{"compound": "LiGaGe", "space_group": "P6_3mc", "method": "r²SCAN", "plasmonic quality −ε1/ε2 at 250 nm": 1.08, "reflectance at 250 nm [%]": 68, "transmittance of daylight through a film 10 nm thick [%]": 13, "contrast of the reflectance between polarisations at 250 nm [points]": 9}
{"compound": "BaSn2", "space_group": "P-3m1", "method": "r²SCAN", "plasmonic quality −ε1/ε2 at 250 nm": 0.82, "reflectance at 250 nm [%]": 60, "transmittance of daylight through a film 10 nm thick [%]": 21}
{"compound": "NaAlGe", "space_group": "P4/nmm", "method": "r²SCAN", "plasmonic quality −ε1/ε2 at 250 nm": 0.83, "reflectance at 250 nm [%]": 67, "transmittance of daylight through a film 10 nm thick [%]": 34, "contrast of the reflectance between polarisations at 250 nm [points]": 4}
{"compound": "half-Heusler LiInSn", "space_group": "F-43m", "method": "r²SCAN", "plasmonic quality −ε1/ε2 at 250 nm": 1.49, "reflectance at 250 nm [%]": 69, "transmittance of daylight through a film 10 nm thick [%]": 20, "contrast of the reflectance between polarisations at 250 nm [points]": 0}